DFT results

## indium and tantalum co-doped tetragonal-phase HfO2 (P42/nmc), at 6.25% and 6.25% of cation sites, respectively, stress-free, Hf28In2Ta2O64 SQS supercell, one configuration
r²SCAN+rVV10 results
remark: not checked against measurements; the tetragonal cell is distorted, and is tetragonal only on average
mean optical permittivity: 4.77

## m-ZrO2 (space group P21/c) with substitutional Y at 12.5% of cation sites and F at 6.25% of anion sites, stress-free, Zr28Y4O60F4 SQS supercell, one configuration
DFT-LDA results
remark: not checked against measurements
calculated band gap (counting any defect levels): 3.76 eV

## the gas-phase oxygen transfer RhCl3 + N2O → RhOCl3 + N2
CCSD(T)//ωB97X-D3(BJ) results
remark: the same calculation in ωB97M-V missed its lab check on activation energies; a ground state's spin is unsure; a large T1 diagnostic; its basis overbinds saddles with such heavy atoms, so the barrier is probably too low
activation enthalpy at 298 K (from separated reactants, singlet path): 60.4 kJ/mol

## cubic diamond (carbon), substitutional arsenic atom (As_C), M_tot = 0 μ_B at q = +1, M_tot = 1 μ_B at q = 0
r²SCAN + one-dimensional multiphonon theory with HSE06 coupling results
remark: the carrier changes its orbital on the way; depends on the cell's size; from an extrapolated curve; near or past the s-wave limit, so it only shows fast capture; such values missed their lab check badly, and real capture can be far faster
direct multiphonon capture cross-section at 300 K (electron capture at charge +1): 8.8e-14 cm²

## Cu (copper) (Fm-3m, no. 225), Mg_Cu-C_i pair, 108-site cell, d_pair = 4.04 Å, 1 host neighbor in common, CN(C–Cu) = 6
r2SCAN meta-GGA results
shortest C-Cu distance: 1.90 Å

## amorphous-phase Ga2O3, Ga atom (neighbours O at 1.87, 1.91, 1.91 and 2.01 Å; H at 1.72 Å; nearest metal Ga at 2.86 Å; 1.72 Å from the defect) at an O vacancy holding one H (charge -1; as H on metal; the missing O was bonded to 3 Ga; nearest metals Ga at 1.8 Å, Ga at 1.9 Å, Ga at 2.4 Å, Ga at 3.3 Å and Ga at 3.6 Å)
LAK on r²SCAN geometries results
remark: such values missed their lab check; a learned potential made the glass; metals trap two of the electrons, and in HSE06 such forms are almost never as stable as charge +1
quadrupole coupling C_Q of ⁷¹Ga: -15.1 MHz
field-gradient asymmetry η: 0.82

## non-crystalline In–Ga–Zn oxide with [In]:[Ga]:[Zn] = 5:1:6, Zn atom (bonded to 4 O; 2.91 Å from the defect) at an O vacancy holding one H (charge -1; as H on metal; the missing O was bonded to 1 In, 1 Ga and 2 Zn; nearest metals Zn at 2.0 Å, In at 2.1 Å, Zn at 2.3 Å, Ga at 2.4 Å and Zn at 2.9 Å)
HSE06 on r²SCAN geometries results
remark: such values missed their lab check; a learned potential made the glass; it may ionize in a larger cell; metals trap two of the electrons, and in HSE06 such forms are almost never as stable as charge +1; the sign means little, as η is near 1
quadrupole coupling C_Q of ⁶⁷Zn: 21.4 MHz

## wurtzite gallium mononitride, yttrium substituting for gallium (Y_Ga), uncharged defects at 1E20/cm3, mean over crystal directions
PBEsol (partly with r²SCAN force constants) + T-matrix and Boltzmann transport results
remark: the same calculation in r2SCAN missed its lab check; from a small supercell, whose images affect the defect strongly
lattice thermal conductivity at 300 K (with only the defect's mass change): 202 W/(m K)
lattice thermal conductivity at 300 K (with only the defect's force-constant change): 128 W/(m K)